Computed values

compound, system, method, remark, result
amorphous In-Ga-Zn oxide (In:Ga:Zn = 2:1:1), "O atom (bonded to 2 In and 1 Ga; 3.00 Å from the defect) at interstitial H (charge -1; as H on metal; nearest metals In at 1.8 Å, In at 2.7 Å, Zn at 2.8 Å, Zn at 2.9 Å and Zn at 3.5 Å)", LAK on r2SCAN geometries, such values missed their lab check; a learned potential made the glass; usually not the lowest form at this charge, ¹⁷O quadrupole coupling constant (C_Q) 4.29 MHz
amorphous 5:1:3 indium-gallium-zinc oxide, "O atom (bonded to 2 In and 1 Zn; 2.89 Å from the defect) at an O vacancy holding one H (charge +1; as H on metal; the missing O was bonded to 3 In and 1 Zn; nearest metals Zn at 1.9 Å, In at 2.1 Å, In at 2.2 Å, In at 2.8 Å and Zn at 3.0 Å)", LAK on r2SCAN geometries, such values missed their lab check; a learned potential made the glass, ¹⁷O quadrupole coupling constant (C_Q) 4.58 MHz
amorphous 2:1:2 indium-gallium-zinc oxide, "O atom (bonded to 2 In and 1 Zn; 2.90 Å from the defect) at interstitial H (charge +1; as a hydroxyl; nearest metals Zn at 2.4 Å, In at 2.7 Å, In at 2.7 Å, In at 2.8 Å and Zn at 2.9 Å)", LAK on r2SCAN geometries, such values missed their lab check; a learned potential made the glass, ¹⁷O quadrupole coupling constant (C_Q) 3.66 MHz
amorphous In-Zn-O with In:Zn = 2:1, "O atom (of a hydroxyl; neighbours Zn at 1.96 Å (which has 4 O), In at 2.30 Å (6 O), In at 2.30 Å (5 O); H at 0.975 Å; 0.98 Å from the defect) at interstitial H (charge +1; as a hydroxyl; nearest metals In at 2.6 Å, Zn at 2.6 Å, In at 2.7 Å, In at 2.7 Å and In at 3.0 Å)", r²SCAN, such values missed their lab check; a learned potential made the glass; includes a lasting rearrangement of the glass, ¹⁷O quadrupole coupling constant (C_Q) -5.69 MHz; η (EFG) 0.23
amorphous In-Ga-O with In:Ga = 2:1, "O atom (of a hydroxyl; neighbours In at 2.20 Å (which has 6 O), In at 2.20 Å (7 O), In at 2.48 Å (6 O); H at 0.989 Å; 0.99 Å from the defect) at interstitial H (charge +1; as a hydroxyl; nearest metals In at 2.5 Å, In at 2.6 Å, Ga at 2.6 Å, In at 3.0 Å and In at 3.3 Å)", HSE06 on r2SCAN geometries, such values missed their lab check; a learned potential made the glass, ¹⁷O quadrupole coupling constant (C_Q) -5.02 MHz; η (EFG) 0.56
amorphous 5:1:6 indium-gallium-zinc oxide, "O atom (bonded to 2 In and 2 Zn at 1.93 to 2.27 Å), defect-free, melt-quenched sample 7", HSE06 on r2SCAN geometries, such values missed their lab check; a learned potential made the glass, ¹⁷O quadrupole coupling constant (C_Q) 2.13 MHz
amorphous In-Ga oxide (In:Ga = 1:2), "O atom (bonded to 2 In and 2 Ga; 3.71 Å from the defect) at an O vacancy holding one H (charge +1; as H on metal; the missing O was bonded to 1 In and 3 Ga; nearest metals Ga at 1.9 Å, Ga at 1.9 Å, Ga at 2.2 Å, In at 2.3 Å and Ga at 3.4 Å)", r²SCAN, such values missed their lab check; a learned potential made the glass, ¹⁷O quadrupole coupling constant (C_Q) -2.61 MHz; η (EFG) 0.64
amorphous Ga-Zn oxide (Ga:Zn = 1:1), "O atom (bonded to 2 Ga and 1 Zn; 2.50 Å from the defect) at an O vacancy holding one H (charge -1; as H on metal; the missing O was bonded to 1 Ga and 3 Zn; nearest metals Zn at 1.7 Å, Ga at 1.7 Å, Zn at 1.8 Å, Zn at 2.1 Å and Zn at 3.7 Å)", LAK on r2SCAN geometries, such values missed their lab check; a learned potential made the glass; it may ionize in a larger cell; metals trap two of the electrons, ¹⁷O quadrupole coupling constant (C_Q) -5.18 MHz
In2O3 in the amorphous state, "O atom (bonded to 4 In; 3.52 Å from the defect) at two interstitial H from a split H2 (charge 0; as one H on metal and a hydroxyl; the metals nearest to either H are In at 1.9 Å, In at 2.1 Å, In at 2.6 Å, In at 2.6 Å and In at 3.1 Å)", HSE06 on r2SCAN geometries, such values missed their lab check; a learned potential made the glass; includes a lasting rearrangement of the glass, ¹⁷O quadrupole coupling constant (C_Q) -3.26 MHz
amorphous 1:4:1 indium-gallium-zinc oxide, "O atom (bonded to 2 Ga and 1 Zn; 2.67 Å from the defect) at interstitial H (charge -1; as H on metal; nearest metals Ga at 1.6 Å, Zn at 1.8 Å, Ga at 2.8 Å, Ga at 2.9 Å and In at 3.1 Å)", HSE06 on r2SCAN geometries, such values missed their lab check; a learned potential made the glass; usually not the lowest form at this charge; includes a lasting rearrangement of the glass, ¹⁷O quadrupole coupling constant (C_Q) 6.46 MHz
amorphous In-Ga-O with In:Ga = 1:1, "O atom (bonded to 2 In and 2 Ga; 3.74 Å from the defect) at an O vacancy (charge 0; the missing O was bonded to 3 In and 1 Ga; nearest metals Ga at 1.6 Å, In at 2.1 Å, In at 2.6 Å, In at 2.6 Å and Ga at 3.6 Å)", LAK on r2SCAN geometries, such values missed their lab check; a learned potential made the glass, ¹⁷O quadrupole coupling constant (C_Q) 2.45 MHz
amorphous 2:3:1 indium-gallium-zinc oxide, "O atom (bonded to 1 In, 2 Ga and 1 Zn; to 1 In and 2 Ga without the defect; 2.62 Å from the defect) at interstitial H (charge -1; as H on metal; nearest metals Ga at 1.7 Å, Zn at 1.8 Å, Ga at 2.7 Å, Ga at 3.1 Å and In at 3.2 Å)", r²SCAN, such values missed their lab check; a learned potential made the glass; usually not the lowest form at this charge, ¹⁷O quadrupole coupling constant (C_Q) 4.26 MHz; η (EFG) 0.87
amorphous Ga-Zn-O with Ga:Zn = 5:1, "O atom (bonded to 2 Ga and 1 Zn; 3.36 Å from the defect) at an O vacancy holding two H (charge +2; as one H on metal and a hydroxyl; the missing O was bonded to 2 Ga and 1 Zn; nearest metals Ga at 1.8 Å, Ga at 2.1 Å, Zn at 2.5 Å, Ga at 2.9 Å and Ga at 3.1 Å)", r²SCAN, such values missed their lab check; a learned potential made the glass, ¹⁷O quadrupole coupling constant (C_Q) 5.89 MHz; η (EFG) 0.21
low-density amorphous structure of InGaZnO4 at 4.75 grams per cubic centimetre, "O atom (neighbours Ga at 1.87 Å (which has 4 O), In at 2.07 Å (5 O), In at 2.24 Å (6 O); 1.81 Å from the defect) at an O vacancy (charge +2; the missing O was bonded to 2 In and 1 Ga; nearest metals Ga at 2.1 Å, In at 2.3 Å, In at 3.2 Å, In at 3.2 Å and Zn at 4.0 Å)", LAK on r2SCAN geometries, such values missed their lab check; a learned potential made the glass; includes a lasting rearrangement of the glass, ¹⁷O quadrupole coupling constant (C_Q) 5.52 MHz; η (EFG) 0.30
amorphous Ga-Zn oxide (Ga:Zn = 1:2), "O atom (bonded to 2 Ga and 1 Zn; 3.61 Å from the defect) at an O vacancy (charge 0; the missing O was bonded to 1 Ga and 3 Zn; nearest metals Ga at 1.4 Å, Zn at 2.0 Å, Zn at 2.4 Å, Zn at 2.5 Å and Ga at 3.4 Å)", HSE06 on r2SCAN geometries, such values missed their lab check; a learned potential made the glass; includes a lasting rearrangement of the glass, ¹⁷O quadrupole coupling constant (C_Q) 6.09 MHz
amorphous 3:2:1 indium-gallium-zinc oxide, "O atom (bonded to 2 In and 2 Ga; 3.25 Å from the defect) at an O vacancy holding one H (charge -1; as H on metal; the missing O was bonded to 1 In, 1 Ga and 1 Zn; nearest metals In at 1.9 Å, Ga at 2.0 Å, Zn at 2.4 Å, In at 2.5 Å and Ga at 3.0 Å)", r²SCAN, "such values missed their lab check; a learned potential made the glass; it may ionize in a larger cell; metals trap two of the electrons, and in HSE06 such forms are almost never as stable as charge +1; includes a lasting rearrangement of the glass; the sign means little, as η is near 1", ¹⁷O quadrupole coupling constant (C_Q) -2.29 MHz; η (EFG) 0.91
amorphous In-Zn-O with In:Zn = 1:3, "O atom (bonded to 4 Zn; 3.23 Å from the defect) at interstitial H (charge +1; as a hydroxyl; nearest metals Zn at 2.4 Å, Zn at 2.4 Å, Zn at 2.5 Å, Zn at 2.5 Å and In at 3.0 Å)", HSE06 on r2SCAN geometries, such values missed their lab check; a learned potential made the glass; includes a lasting rearrangement of the glass, ¹⁷O quadrupole coupling constant (C_Q) -1.34 MHz
amorphous In-Ga-Zn oxide (In:Ga:Zn = 2:1:3), "O atom (bonded to 1 In, 1 Ga and 2 Zn; 2.88 Å from the defect) at an O vacancy (charge 0; the missing O was bonded to 1 In, 1 Ga and 1 Zn; nearest metals Ga at 1.7 Å, Zn at 1.7 Å, In at 2.2 Å, In at 3.0 Å and Zn at 3.3 Å)", HSE06 on r2SCAN geometries, such values missed their lab check; a learned potential made the glass, ¹⁷O quadrupole coupling constant (C_Q) -1.47 MHz
amorphous 3:1:1 indium-gallium-zinc oxide, "O atom (bonded to 2 In and 2 Zn; 2.22 Å from the defect) at interstitial H (charge -1; as H on metal; nearest metals Zn at 1.7 Å, In at 1.8 Å, Zn at 2.8 Å, Ga at 3.1 Å and In at 3.2 Å)", r²SCAN, such values missed their lab check; a learned potential made the glass; usually not the lowest form at this charge, ¹⁷O quadrupole coupling constant (C_Q) 2.90 MHz; η (EFG) 0.62
amorphous In-Ga-O with In:Ga = 3:1, "O atom (bonded to 2 In and 2 Ga; 2.71 Å from the defect) at interstitial H (charge -1; as H on metal; nearest metals Ga at 1.6 Å, In at 2.3 Å, In at 3.0 Å, Ga at 3.4 Å and In at 3.5 Å)", r²SCAN, "such values missed their lab check; a learned potential made the glass; usually not the lowest form at this charge; includes a lasting rearrangement of the glass; the sign means little, as η is near 1", ¹⁷O quadrupole coupling constant (C_Q) -2.47 MHz; η (EFG) 0.93
amorphous 1:3:2 indium-gallium-zinc oxide, "O atom (bonded to 2 In, 1 Ga and 1 Zn at 1.93 to 2.20 Å), defect-free, melt-quenched sample 8", r²SCAN, such values missed their lab check; a learned potential made the glass, ¹⁷O quadrupole coupling constant (C_Q) 2.62 MHz; η (EFG) 0.63
amorphous 1:3:6 indium-gallium-zinc oxide, "O atom (bonded to 1 In and 3 Zn; 2.75 Å from the defect) at an O vacancy (charge 0; the missing O was bonded to 1 Ga and 3 Zn; nearest metals Ga at 1.6 Å, Zn at 1.6 Å, Zn at 2.1 Å, Zn at 2.4 Å and Ga at 3.4 Å)", HSE06 on r2SCAN geometries, such values missed their lab check; a learned potential made the glass, ¹⁷O quadrupole coupling constant (C_Q) 2.95 MHz
amorphous In-Ga-O with In:Ga = 1:5, "O atom (bonded to 1 In and 3 Ga at 1.85 to 2.29 Å), defect-free, melt-quenched sample 8", r²SCAN, "such values missed their lab check; a learned potential made the glass; the sign means little, as η is near 1", ¹⁷O quadrupole coupling constant (C_Q) 3.07 MHz; η (EFG) 0.99
amorphous 1:2:1 indium-gallium-zinc oxide, "O atom (neighbours Ga at 1.89 Å (which has 4 O), Ga at 1.94 Å (5 O), Ga at 1.95 Å (4 O); 3.29 Å from the defect) at an O vacancy (charge +2; the missing O was bonded to 1 In and 2 Ga; nearest metals Ga at 2.1 Å, Ga at 2.3 Å, In at 3.2 Å, In at 3.4 Å and Ga at 3.5 Å)", LAK on r2SCAN geometries, such values missed their lab check; a learned potential made the glass; the structure isn't a minimum in HSE06; includes a lasting rearrangement of the glass, ¹⁷O quadrupole coupling constant (C_Q) 5.47 MHz; η (EFG) 0.51